Simulation summary

ordered W0.5Mo0.5Te2 (space group P-6m2, #187), ε_biax = +1% in the (0001) plane
functional: LDA+SOC
electron effective mass: 0.47 m_0

Hf3Si3N8 (space group R-3m, #166)
functional: GLLB-SC
electron effective mass: 0.58 m_0

GeSiN2O (space group Cc, #9)
functional: PBEsol
electron effective mass: 0.43 m_0

lanthanum polyphosphate (LaP3O9) (space group C2221, #20)
functional: PBEsol
remark: doubtful
electron effective mass: 6.67 m_0

aluminum orthoniobate (AlNbO4) (space group P-4m2, #115)
functional: PBE
remark: doubtful
electron effective mass: 0.72 m_0

Sn5Ge3O8 (space group Cm)
functional: rev-vdW-DF2
electron effective mass: 0.38 m_0

AlB3As4 (space group P-43m, #215), ε_biax = -3% in the (001) plane
functional: PBEsol
electron effective mass: 0.31 m_0

anti-Ruddlesden-Popper Sr4P2O (space group I4/mmm, #139)
functional: PBE+D3
electron effective mass: 0.25 m_0

SnHfO4 (space group P-421m)
functional: LDA
electron effective mass: 0.40 m_0

SrPbTi2O6 (space group I-42m)
functional: PBEsol
remark: doubtful
electron effective mass: 0.62 m_0

Ge2ZrSnO6 (space group R3m), +1% biaxial strain in the (10-10) plane
functional: PBEsol
electron effective mass: 0.76 m_0

Pb9TiO11 (space group P4, #75), ε_biax = -1.5% in the (001) plane
functional: PBE+D3(BJ)
electron effective mass: 0.50 m_0

Ca2InTaO6 (space group P4/mmm, #123)
functional: vdW-DF-cx
electron effective mass: 0.44 m_0

calcium carbonate (CaCO3) (space group Pnma, #62), ε_biax = +0.8% in the (001) plane
functional: PBEsol
remark: doubtful: the differences between the cells may be largely numerical noise or rounding
electron effective mass: 1.38 m_0

ZnLu2S4 (space group Fd-3m, #227)
functional: PBE
electron effective mass: 0.22 m_0

ordered In0.25Ga0.75S (space group P3m1, #156)
functional: PBE+D3(BJ)
electron effective mass: 0.18 m_0